{"compound": "orthorhombic MoCuAl2", "space_group": "Cmmm", "system": "neutral Mo-on-Cu antisite defect (MoCu), 32-atom cell, chemical potentials of the pure elements", "method": "MACE-MPA-0 (machine-learned potential)", "formation energy [eV]": 0.6}
{"compound": "trigonal Li2UN2", "space_group": "P-3m1", "system": "neutral missing Li atom (VLi), 30-atom cell, chemical potentials of the pure elements", "method": "PET-OMat-S (machine-learned potential)", "formation energy [eV]": -0.1}
{"compound": "tetragonal Zr2Pt3PdSi4", "space_group": "P-4m2", "system": "neutral interstitial Zr (Zr_i), 40-atom cell, chemical potentials of the pure elements", "method": "r²SCAN+rVV10", "formation energy [eV]": 4.3}
{"compound": "tetragonal Nb3Ru7Ir2", "space_group": "P-4m2", "system": "neutral missing Nb atom (VNb) (next to 4 Ir and 8 Ru), 48-atom cell, chemical potentials of the pure elements", "method": "r²SCAN+SOC", "formation energy [eV]": 4.7}
{"compound": "trigonal BaSr2S3", "space_group": "P-3m1", "system": "neutral Ba-on-Sr antisite defect (BaSr), 24-atom cell, chemical potentials of the pure elements", "method": "HSE06", "remark": "doubtful: it includes the strain energy of another functional's geometry", "formation energy [eV]": 0.1}
{"compound": "trigonal RhCu2Al3", "space_group": "P-3m1", "system": "neutral Al-on-Rh antisite defect (AlRh), 36-atom cell, chemical potentials of the pure elements", "method": "PET-OMat-S (machine-learned potential)", "formation energy [eV]": 2.9}
{"compound": "hexagonal Ti4InN2S", "space_group": "P-6m2", "system": "neutral missing Ti atom (VTi) (site 2 of 2), 32-atom cell, chemical potentials of the pure elements", "method": "r2SCAN", "formation energy [eV]": 2.8}
{"compound": "orthorhombic Y2Ir4RhB4", "space_group": "Fmmm", "system": "neutral missing Y atom (VY), 33-atom cell, chemical potentials of the pure elements", "method": "MACE-MPA-0 (machine-learned potential)", "formation energy [eV]": 3.3}